Calculated properties

compound & system & method & remark & result \\
\hline
oxygen-vacancy–hydrogen complex near the interface of an amorphous HfO2 film on amorphous SiO2 & 1.2 Å into the a-HfO2 from interface 1 & HSE & one site in one model; its rebonding leaves an atom further out short of a bond; its depth differs with its charge & net spin moment (charge state -1) 0.00 μB; length of the H atom's shortest bond, to Hf (charge state -1) 2.043 Å; intrinsic atomic orbital (IAO) charge of the H atom (charge state -1) -0.32 e \\
Hf_W in free-standing monolayer 2H-WSe2 & - & HSE & the spin is unsure; such sites, shapes and spins missed their lab check & net spin moment (charge +1) 3 μB; net spin moment (charge 0) 2 μB \\
N dangling bond (backed by three Ga) with S in place of the N near the interface of Al2O3 on Al0.25Ga0.75N(0001) & 1.2 Å from the Al2O3/N-face Al0.25Ga0.75N(000-1) interface (interface 2), on the Al0.25Ga0.75N side & HSE & one site in one model & net spin moment (charge state 0) 0.00 μB; length of the S atom's shortest bond, to Ga (charge state 0) 2.268 Å; intrinsic atomic orbital (IAO) charge of the S atom (charge state 0) -0.19 e \\
Ni adatom on freestanding monolayer 1T-PtSe2 & - & HSE & such sites, shapes and spins missed their lab check & net spin moment (charge +2) 2 μB; distance from the Ni atom to its nearest neighbour, Se (charge +2) 2.41 Å; height of the Ni atom above the sheet's outer atomic plane (charge +2) 1.27 Å; Bader charge of the Ni atom (charge +2) 0.78 e; net spin moment (charge +1) 1 μB; distance from the Ni atom to its nearest neighbour, Se (charge +1) 2.44 Å \\